First-principles data

According to r²SCAN, F6 Ge1 Ra1 [F-43m, no. 216] has a bulk modulus of 29 GPa.

At the r2SCAN+U level, RbCoO2 [P-1] shows a bulk modulus of 24 GPa.

At the r²SCAN level, As2 Ga3 Ge1 Ni6 [Pmn2_1, no. 31] shows a bulk modulus of 145 GPa.

At the GGA-PBEsol level, Fe3 Lu2 Ru1 [P6_3/mmc, no. 194] shows a bulk modulus of 150 GPa.

At the r²SCAN level, Co1 Ge1 Ni4 Te2 [R-3m, no. 166] shows a bulk modulus of 113 GPa.

At the r²SCAN level, P2 S6 Zn1 [I-42d, no. 122] shows a bulk modulus of 24 GPa.

At the r²SCAN level, Co3Ni [Fm-3m] shows a bulk modulus of 208 GPa.

At the r²SCAN level, As1 Hf1 Mn1 [Pnma, no. 62] shows a bulk modulus of 134 GPa.

According to r2SCAN+U, F7 Mn2 Mo1 [C222_1, no. 20] has a bulk modulus of 70 GPa.

According to r2SCAN+U, As1 O4 V1 [I4_1md, no. 109] has a bulk modulus of 223 GPa.

Experiment gives Cr2GeC (MAX phase, P63/mmc) a bulk modulus of 182 GPa. According to GGA-PBEsol, Cr2GeC [P63/mmc] has a bulk modulus of 215 GPa.

At the r2SCAN+U level, Fe2 Li2 Ni1 O5 [C2/m, no. 12] shows a bulk modulus of 148 GPa.

At the r2SCAN+rVV10 level, TiSe3 [P21/m] shows a bulk modulus of 39 GPa.

According to GGA-PBEsol, Ge1 Mn4 Sn1 Ti2 [P4/mmm, no. 123] has a bulk modulus of 199 GPa.

At the r2SCAN+U level, Mo1 O3 [I23, no. 197] shows a bulk modulus of 43 GPa.

According to r2SCAN+U, O8 Si1 Ti3 [C2/c, no. 15] has a bulk modulus of 249 GPa.

According to GGA-PBEsol, Mn3 N1 Ti3 [Fd-3m, no. 227] has a bulk modulus of 230 GPa.

According to r²SCAN, Be1 In2 S12 Si5 [P1, no. 1] has a bulk modulus of 28 GPa.

According to r2SCAN+U, Ir1 Li2 Mg2 Ni2 O8 [Cmm2, no. 35] has a bulk modulus of 125 GPa.

According to r²SCAN, Ir1 O6 V2 [C2/m, no. 12] has a bulk modulus of 230 GPa.

At the GGA-PBEsol level, Mn2 Sc1 Ti4 [I4/mmm, no. 139] shows a bulk modulus of 126 GPa.

Experiment gives BeTe (F-43m) a bulk modulus of 66.8 GPa. According to r²SCAN, B3 BeTe has a bulk modulus of 59 GPa.

At the r²SCAN level, Al4 Au1 Pt4 Rh2 Y1 [I4/mmm, no. 139] shows a bulk modulus of 186 GPa.

At the r²SCAN level, Al1 Mo1 Nd2 O6 [P2_1/c, no. 14] shows a bulk modulus of 194 GPa.